PET-OMAD-S (machine-learned potential) predicts that orthorhombic MgPdAu6 [Fmmm, No. 69] has a lowest optical phonon at the zone centre (negative if imaginary) of 62.95 cm⁻¹.

PET-OMat-S (machine-learned potential) predicts that orthorhombic Ti4FeNi [Cmmm, No. 65] has a lowest optical phonon at the zone centre (negative if imaginary) of 148.1 cm⁻¹.

MEAM (force field) gives tetragonal MnFe2CoNi2 [P4mm, No. 99] a lowest optical phonon at the zone centre (negative if imaginary) of 83.68 cm⁻¹.

PBEsol gives double perovskite La2FeCoO6 [R-3, No. 148] a lowest optical phonon at the zone centre (negative if imaginary) of 54.37 cm⁻¹.